Simulation summary

Formula	Symmetry	Functional	Result
CeNiPaS4	P-1	r²SCAN	cell volume per atom 21.3 Å3/atom
Cd5ZnBr12	C2/m	r2SCAN+rVV10	occupation n_4d per Cd atom 10; VBM-referenced center of mass of the occupied Cd 4d partial DOS -6.99 eV; occupation n_3d per Zn atom 10; VBM-referenced center of mass of the occupied Zn 3d partial DOS -5.38 eV; occupation n_4p per Br atom 5.6; VBM-referenced center of mass of the occupied Br 4p partial DOS -1.43 eV
Na3CoO3	P-1, No. 2	r2SCAN+U	modulus of rigidity 28.7 GPa; modulus of elasticity in tension 73.6 GPa; negative ratio of transverse to axial strain 0.28; density ρ 3.07 g/cm³; bulk modulus (K) 56.3 GPa; universal anisotropic index 0.24
C6H8CdCl2N2	P21/m	r2SCAN+rVV10	formation energy from the elements -0.32 eV/atom